Relaxed structures from a DFT study of Pt on Si's site in Si3N4 (P63/m)

They can include metastable forms, forms that only their symmetry keeps from distorting, and reference structures, such as a clean host or a free molecule. Many lattices were held, and may come from another functional. Learned potentials proposed many of the starting structures, and made any amorphous part.

A supercell with the defect (96 N, 1 Pt and 71 Si atoms, charge -2), relaxed in r2SCAN:
168
Lattice="0 -13.173 0 11.4082 -6.5865 0 -3.8027 6.5865 11.6245" pbc="T T T"
Pt 2.372 -14.273 0.265
N 8.623 -15.368 0.72
Si 5.381 -14.7 0.727
Si 10.008 -14.335 0.719
N 5.237 -12.961 0.723
N 8.978 -11.203 0.727
N 1.412 -11.117 0.723
Si -0.193 -10.492 0.725
Si 7.398 -10.491 0.731
N -0.01 -8.77 0.719
N 7.633 -8.777 0.733
N 4.835 -8.665 0.747
Si 1.583 -8.097 0.732
Si 9.239 -8.117 0.729
Si 6.272 -7.715 0.741
N 1.383 -6.38 0.727
N 9.04 -6.385 0.725
N 5.182 -4.683 0.732
Si 3.585 -3.963 0.736
N 1.014 -2.499 0.77
N 3.885 -2.319 0.778
N 10.405 -17.587 2.178
Si 7.811 -15.851 2.173
N 6.244 -15.135 2.181
N 9.954 -13.394 2.166
Si 5.158 -12.012 2.176
Si 9.794 -11.672 2.188
Si 2.23 -11.635 2.207
N 6.579 -10.984 2.178
N 3.824 -10.92 2.173
Si 4.024 -9.221 2.18
N 10.047 -8.567 2.196
N 2.432 -8.525 2.182
N 6.249 -6.786 2.204
Si 1.366 -5.449 2.195
Si 9.002 -5.433 2.177
Si 6.022 -5.071 2.187
N 2.794 -4.484 2.198
N 7.615 -4.395 2.176
Si 0.223 -2.732 2.216
N -0.035 -4.449 2.256
N 2.427 -13.25 2.37
N 8.621 -15.364 3.625
Si 5.376 -14.691 3.622
Si 10.008 -14.328 3.619
N 5.243 -12.96 3.635
N 8.96 -11.212 3.637
Si -0.206 -10.482 3.638
Si 7.386 -10.498 3.632
N -0.017 -8.766 3.619
N 7.614 -8.783 3.648
N 4.824 -8.734 3.642
Si 1.584 -8.113 3.639
Si 9.211 -8.109 3.636
Si 6.241 -7.738 3.646
N 9.026 -6.383 3.632
N 5.177 -4.617 3.633
Si 3.582 -3.904 3.626
Si 2.408 -1.121 3.622
N 1.391 -11.094 3.663
N 1.393 -6.395 3.652
N 1.029 -2.209 3.662
N 3.794 -2.194 3.659
Si 5.185 -12.017 5.081
Si 2.205 -11.661 5.08
N 3.804 -10.978 5.088
N 6.579 -10.983 5.09
Si 4.011 -9.262 5.083
N 2.432 -8.547 5.091
N -1.431 -6.794 5.06
N 6.202 -6.788 5.096
Si 1.375 -5.435 5.093
Si 8.988 -5.431 5.082
Si -1.6 -5.07 5.088
Si 6.007 -5.065 5.083
N -0.008 -4.398 5.114
N 2.782 -4.42 5.087
N 7.599 -4.4 5.071
Si 0.219 -2.681 5.101
Si 7.802 -2.683 5.069
N -1.37 -1.971 5.095
N 6.222 -1.974 5.077
N 2.366 -0.208 5.135
N -1.021 2.175 5.086
N 8.617 -15.375 6.508
N 5.223 -12.966 6.536
N 1.378 -11.193 6.548
N 8.978 -11.201 6.536
Si -0.208 -10.496 6.539
Si 7.401 -10.496 6.538
N -0.006 -8.78 6.509
N 4.825 -8.764 6.535
N 7.608 -8.777 6.548
Si 1.586 -8.105 6.54
Si 9.203 -8.104 6.542
Si -1.403 -7.748 6.511
Si 6.223 -7.741 6.542
N 1.409 -6.38 6.549
N 9.014 -6.381 6.533
N 5.168 -4.613 6.534
Si 3.583 -3.905 6.535
N 3.796 -2.193 6.548
Si 5.387 -1.521 6.53
N 1.018 -2.187 6.564
Si 2.412 -1.152 6.555
N -1.462 -6.82 7.933
Si 5.187 -12.019 7.989
N 3.806 -10.978 7.991
N 6.577 -10.985 7.987
Si 4.012 -9.262 7.984
N 2.44 -8.546 7.984
N 6.173 -6.786 7.988
Si 1.379 -5.428 8.001
Si -1.604 -5.097 8.006
Si 6.006 -5.062 7.985
N -0.007 -4.397 8.018
N 2.776 -4.395 7.99
N 7.598 -4.402 7.96
Si 0.207 -2.678 8.01
Si 7.809 -2.683 7.966
N -1.369 -1.955 7.994
N 6.225 -1.975 7.976
N 2.416 -0.197 8.002
Si -2.42 1.158 7.987
Si 2.212 1.523 7.994
N -1.013 2.167 7.991
Si 7.375 -10.452 9.431
N 0.029 -8.788 9.379
N 4.821 -8.772 9.436
N 7.582 -8.741 9.448
Si 1.6 -8.095 9.442
Si 6.198 -7.724 9.442
N 1.455 -6.364 9.45
N 5.165 -4.62 9.436
N -2.427 -4.445 9.395
Si 3.589 -3.906 9.444
N 3.822 -2.193 9.446
N 1.028 -2.12 9.441
Si -2.219 -1.516 9.44
Si 5.42 -1.523 9.446
Si 2.453 -1.141 9.446
N -2.4 0.201 9.43
N 5.231 0.205 9.442
Si -0.202 2.68 9.449
N -2.801 4.373 9.405
Si -1.389 -7.759 9.471
N 1.385 1.963 9.451
N -1.218 -6.408 10.474
N 7.581 -4.445 10.837
Si 5.201 -12.018 10.897
N 3.814 -10.981 10.896
N 6.595 -10.988 10.892
Si 4.009 -9.263 10.891
N 2.445 -8.542 10.89
N 6.146 -6.798 10.898
Si 1.372 -5.407 10.904
Si 5.997 -5.077 10.891
Si -1.547 -4.838 10.854
N 2.794 -4.394 10.901
N 0.072 -4.261 10.93
Si 0.25 -2.574 10.914
N 6.263 -1.975 10.894
N -1.371 -1.938 10.9
N 2.446 -0.202 10.899
Si -2.428 1.144 10.889
Si 2.222 1.515 10.902
N -1.006 2.126 10.885
Si -3.556 3.855 10.902
